First-principles data

DFT-PBEsol gives rock-salt SrTe a lattice parameter a of 6.614 Å, a ρ of 4.941 g/cm³, an average distance from each atom to its closest neighbor of 3.307 Å and an average distance from Te to its 6 nearest neighbors of 3.307 Å. In the lab, it shows a = 6.66 Å (cF8) and a density of 4.83 g/cm³ (rock-salt).